Simulation summary

compound	symmetry	expt.	method	superconducting temperature by anisotropic Eliashberg theory in r2SCAN [K]
Sr2NiCu	P63/mmc	-	anisotropic Eliashberg theory in r2SCAN	0.0
Lu4Se3S	R-3m	-	anisotropic Eliashberg theory in r2SCAN	2.1
CaCuH3	Pm-3m	-	anisotropic Eliashberg theory in r2SCAN	0.0
RaBa	Pm-3m	-	anisotropic Eliashberg theory in r2SCAN	0.0
BaNb4O5F	P4/mmm	-	anisotropic Eliashberg theory in r2SCAN	0.2
NbGa2Al	I4/mmm	-	anisotropic Eliashberg theory in r2SCAN	0.0
SnAs	I4mm	SnAs (NaCl structure, Fm-3m): superconducting temperature 3.5 K	anisotropic Eliashberg theory in r2SCAN	0.2
TbSc4S5	I4/m	-	anisotropic Eliashberg theory in r2SCAN	9.8